| crystal | case | method | remark | initial-state chemical shift of the Zn 1s binding energy from its mean in the defect-free film [eV] | ΔEB(Zn 1s, initial state) with respect to the same site in the defect-free cell [eV] |
|---|---|---|---|---|---|
| a-InGaZnO₄ obtained at a quenching rate of 3 K ps⁻¹ | Zn atom (bonded to 4 O; 3.25 Å from the defect) at an O vacancy holding one H (charge +1; as H on metal; the missing O was bonded to 2 In and 1 Ga; nearest metals Ga at 1.8 Å, In at 2.0 Å, In at 2.4 Å, Zn at 3.2 Å and Zn at 3.3 Å) | r2SCAN | not checked against measurements; a learned potential made the glass; without the cell's charged background, about 0.2 eV higher per unit of positive charge; with the core hole its sign may differ | 0.36 | 0.12 |